Simulation summary

HfZrTi2Ge4Si4 [C2] | LAK (remark: doubtful: it includes the strain energy of another functional's geometry) | formation energy referenced to the C2 phases of HfTiGe2Si2 and ZrTiGe2Si2 0.087 meV/atom